DFT results

interstitial O in amorphous In-Ga-Zn oxide (In:Ga:Zn = 1:1:2), at a site where it rests at charge 0 as a peroxide ion, with O bonded to Ga at 1.93 Å, Zn at 2.04 Å, and O bonded to Ga at 1.89 Å, Zn at 1.97 Å; HSE06 (relaxed in HSE06) (remark: a learned potential made the glass; not checked against measurements, and a related check on crystals missed; one site in one model; includes a lasting rearrangement of the glass); defect correlation energy U_eff -0.40 eV